## (010)-oriented orthorhombic As2Ir surface (No. 43)
r²SCAN results
WF: 5.1 eV

## (100)-oriented cubic C2NbTa surface (No. 227)
r²SCAN results
WF: 3.6 eV

## Ti4Be2C5 (P-3m1), (01-13) surface
r²SCAN results
WF: 4.4 eV

## (001)-oriented tetragonal PdTa7Te surface (No. 129)
rev-vdW-DF2 results
WF: 4.3 eV

## KHf2S4 (Pnma), (001) surface
r²SCAN results
WF: 3.2 eV

## (103)-oriented tetragonal AlInRh2 surface (No. 123)
r2SCAN+rVV10 results
WF: 4.6 eV

## Ba2Zr6N9 (P-31m), (0001) surface
GGA-PBEsol results
WF: 2.4 eV

## Sr2Ru2Al2B (I4/mmm), (001) surface
r²SCAN results
WF: 2.5 eV

## (012)-oriented triclinic O19Ti10 surface (No. 2)
r²SCAN results
WF: 4.9 eV

## (010)-oriented orthorhombic Co2CuHfInSn2Ta2 surface (No. 38)
r²SCAN results
WF: 4.2 eV

## (0001)-oriented hexagonal PtSbSr surface (No. 187)
r²SCAN results
WF: 1.7 eV

## (100)-oriented cubic HgLaPt4 surface (No. 216)
DFT-LDA results
WF: 3.8 eV